[r²SCAN on r²SCAN+rVV10 geometries] a-Al2O3 functionalized with OH at 7.2 groups/nm², C atom (bonded to 3 H and N; one of 8 alike) of intact adsorbed Zr(NMe2)4, coverage 0.45 × 10¹⁴ cm⁻² (remark: one small patch, and a learned potential made the glass; the surface is metastable, as it has a lower form; at best metastable, as a reacted form is lower): Bader charge on C in the ground state = 0.31 e, final-state Bader charge of C, including the core-hole charge = -0.79 e, Bader electrons gained by the adsorbate upon core-hole creation (overestimates the charge transfer) = 0.10, max–min spread in initial-state C 1s chemical shifts among like atoms = 0.55 eV